Simulation summary

formula	space group	system	method	ground-state Bader charge of O [e]	Bader charge difference Δq of O (defective minus pristine crystal) [e]
alpha-quartz silica	P3221	oxygen self-interstitial paired with a tin-on-silicon substitution (O_i–Sn_Si), charge 0, atom: O with 1 O at 1.52 Å, 1 Si at 1.66 Å and 1 Sn at 2.39 Å, bonded to the defect's own O	r2SCAN	-0.86	0.76